crystal  case  method  remark  result
AlH(CH₃)₂* → AlH(CH₃)* + CH₃* over IrAl(110) terminated by Al and Ir, F precoverage 9.8 nm⁻²  simulation cell of 1.02 nm² in the surface plane  RPBE//rev-vdW-DF2  the surface itself rearranges; the layer rearranges into a higher form than its reference, and a lower one may exist; an adsorbed state may be short-lived; it may split as it lands; the layer has a lower arrangement that the search missed; the saddle has no imaginary mode on a rigid slab; the search may have missed a lower arrangement of the layer; may include a further rebuilding of the surface  E_a from the adsorbed reactant 0.33 eV
Br atom transfer from adsorbed SiBr₃N(CH₃)₂ to the Si-terminated Mo₅Si₃(110) surface, leaving SiBr₂N(CH₃)₂*  -  r2SCAN+rVV10//rev-vdW-DF2  the same calculation in rev-vdW-DF2 missed its lab check  E_a from the adsorbed reactant 0.41 eV; transition-state level on the energy profile, with the gas-phase reactant as zero -0.30 eV